Calculated properties

Rh2UO6 (space group P4_2/mnm), at 300 K
functional: r2SCAN
frequency below which heat is carried (50%): 73 cm-1
frequency below which heat is carried (90%): 191 cm-1

Cu2NiO2 (space group C2/c), at 300 K
functional: r2SCAN+U
frequency below which heat is carried (50%): 54 cm-1
frequency below which heat is carried (90%): 214 cm-1